Computed values

compound, symmetry, system, theory, result
Pd2LaIn, R-3m, -, PBEsol+DMFT, maximum PM-phase persistent d-shell moment 0.014 μ_B; maximum instantaneous local moment of a d shell 0.700 μ_B; quasiparticle mass enhancement 1.009
Ni2PdCu3Fe6, P4/mmm, -, PBEsol+DMFT, maximum PM-phase persistent d-shell moment 2.338 μ_B; maximum instantaneous local moment of a d shell 2.627 μ_B
CaFeSi2, Cmcm, -, PBEsol+DMFT, maximum PM-phase persistent d-shell moment 0.770 μ_B; maximum instantaneous local moment of a d shell 1.819 μ_B; quasiparticle mass enhancement 1.749
SrCaNb2O6, Pmn21, +0.75% uniaxial strain along [010], PBEsol+DMFT, maximum PM-phase persistent d-shell moment 0.222 μ_B; maximum instantaneous local moment of a d shell 1.497 μ_B; quasiparticle mass enhancement 1.272
Co3Si, Pmmn, -, PBEsol+DMFT, maximum PM-phase persistent d-shell moment 0.429 μ_B; maximum instantaneous local moment of a d shell 1.468 μ_B; quasiparticle mass enhancement 1.716
TiFe5, F-43m, -, PBEsol+DMFT, maximum PM-phase persistent d-shell moment 2.488 μ_B; maximum instantaneous local moment of a d shell 2.752 μ_B
MoTi3B4, R-3m, lattice parameters set to Ti3CrB4 values, PBEsol+DMFT, maximum PM-phase persistent d-shell moment 0.059 μ_B; maximum instantaneous local moment of a d shell 1.683 μ_B; quasiparticle mass enhancement 1.060
Al5Ag6Ti, Cmmm, -, PBEsol+DMFT, maximum PM-phase persistent d-shell moment 0.520 μ_B; maximum instantaneous local moment of a d shell 1.753 μ_B; quasiparticle mass enhancement 1.240
NbZrHfSb, I4/mmm, -, PBEsol+DMFT, maximum PM-phase persistent d-shell moment 0.094 μ_B; maximum instantaneous local moment of a d shell 1.709 μ_B; quasiparticle mass enhancement 1.050
VHf2Se4Te2, P3m1, lattice parameters set to Mo2VSe4Te2 values, PBEsol+DMFT, maximum PM-phase persistent d-shell moment 0.853 μ_B; maximum instantaneous local moment of a d shell 2.053 μ_B; quasiparticle mass enhancement 1.511
CrV2S4Se2, P3m1, (0001)-plane biaxial strain: +0.75%, PBEsol+DMFT, maximum PM-phase persistent d-shell moment 0.491 μ_B; maximum instantaneous local moment of a d shell 2.038 μ_B; quasiparticle mass enhancement 1.502
Ni3PdZr3P4, Pm, -, PBEsol+DMFT, maximum PM-phase persistent d-shell moment 0.044 μ_B; maximum instantaneous local moment of a d shell 1.000 μ_B; quasiparticle mass enhancement 1.101
Ni2CoTiGe2, P4mm, lattice parameters set to TiPdNi2Ge2 values, PBEsol+DMFT, maximum PM-phase persistent d-shell moment 0.937 μ_B; maximum instantaneous local moment of a d shell 1.638 μ_B; quasiparticle mass enhancement 1.816
ordered Hf0.5Zr0.5NiSi2, P4mm, at 6 gigapascals, PBEsol+DMFT, maximum PM-phase persistent d-shell moment 0.089 μ_B; maximum instantaneous local moment of a d shell 0.989 μ_B; quasiparticle mass enhancement 1.142
Bi3CuAuCo, P-3m1, (11-20)-plane biaxial strain: -0.8%, PBEsol+DMFT, maximum PM-phase persistent d-shell moment 0.351 μ_B; maximum instantaneous local moment of a d shell 1.420 μ_B; quasiparticle mass enhancement 1.370
NiZr3O, Cmcm, +0.5% [100] uniaxial strain, PBEsol+DMFT, maximum PM-phase persistent d-shell moment 0.054 μ_B; maximum instantaneous local moment of a d shell 1.059 μ_B; quasiparticle mass enhancement 1.057
Hf2VTiS8, P-3m1, -, PBEsol+DMFT, maximum PM-phase persistent d-shell moment 0.883 μ_B; maximum instantaneous local moment of a d shell 1.885 μ_B; quasiparticle mass enhancement 1.814
C12H36Br2P4Tc, I-42m, at 1 gigapascals, PBEsol+DMFT, maximum PM-phase persistent d-shell moment 0.926 μ_B; maximum instantaneous local moment of a d shell 1.593 μ_B
Pt3PdGe8, Pm-3m, -, PBEsol+DMFT, maximum PM-phase persistent d-shell moment 0.018 μ_B; maximum instantaneous local moment of a d shell 0.781 μ_B; quasiparticle mass enhancement 1.002
B2 TiRu, Pm-3m, -0.5% uniaxial strain along [111], PBEsol+DMFT, maximum PM-phase persistent d-shell moment 0.049 μ_B; maximum instantaneous local moment of a d shell 1.555 μ_B; quasiparticle mass enhancement 1.113
Ir2Au3PtFe2, Pmmm, "(010) in-plane biaxial strain of +1.6%, no out-of-plane cell relaxation", PBEsol+DMFT, maximum PM-phase persistent d-shell moment 2.836 μ_B; maximum instantaneous local moment of a d shell 2.985 μ_B
Ti2MgC, R-3m, -, PBEsol+DMFT, maximum PM-phase persistent d-shell moment 0.078 μ_B; maximum instantaneous local moment of a d shell 1.589 μ_B; quasiparticle mass enhancement 1.105
rhombohedral NiLa2MnO6, R-3, -, PBEsol+DMFT, maximum PM-phase persistent d-shell moment 2.963 μ_B; maximum instantaneous local moment of a d shell 3.149 μ_B
InAl2Ru5, Cmmm, lattice parameters set to Ni5Al2In values, PBEsol+DMFT, maximum PM-phase persistent d-shell moment 0.310 μ_B; maximum instantaneous local moment of a d shell 1.575 μ_B; quasiparticle mass enhancement 1.262
Cu2MoBr6, R-3, -, PBEsol+DMFT, maximum PM-phase persistent d-shell moment 2.125 μ_B; maximum instantaneous local moment of a d shell 2.602 μ_B
MnFe4Pd2Ni, P4/mmm, +1.2% uniaxial strain along [100], PBEsol+DMFT, maximum PM-phase persistent d-shell moment 3.411 μ_B; maximum instantaneous local moment of a d shell 3.617 μ_B
ordered MnCo2Si0.5Ge0.5, P4/mmm, -, PBEsol+DMFT, maximum PM-phase persistent d-shell moment 3.373 μ_B; maximum instantaneous local moment of a d shell 3.556 μ_B
Co2MgAsP, Cm, -, PBEsol+DMFT, maximum PM-phase persistent d-shell moment 0.150 μ_B; maximum instantaneous local moment of a d shell 1.350 μ_B; quasiparticle mass enhancement 1.318
Al3NiCo2, P4/mmm, -, PBEsol+DMFT, maximum PM-phase persistent d-shell moment 0.196 μ_B; maximum instantaneous local moment of a d shell 1.324 μ_B; quasiparticle mass enhancement 1.374
Ni2Ir7, P-31m, lattice parameters set to Co7Ni2 values, PBEsol+DMFT, maximum PM-phase persistent d-shell moment 0.078 μ_B; maximum instantaneous local moment of a d shell 1.024 μ_B; quasiparticle mass enhancement 1.090
Ta2TiSiC4, P3m1, -1% biaxial strain in the (10-10) plane, PBEsol+DMFT, maximum PM-phase persistent d-shell moment 0.113 μ_B; maximum instantaneous local moment of a d shell 1.479 μ_B; quasiparticle mass enhancement 1.046
Sc3CoPt2, P4/mmm, -, PBEsol+DMFT, maximum PM-phase persistent d-shell moment 0.482 μ_B; maximum instantaneous local moment of a d shell 1.506 μ_B; quasiparticle mass enhancement 1.474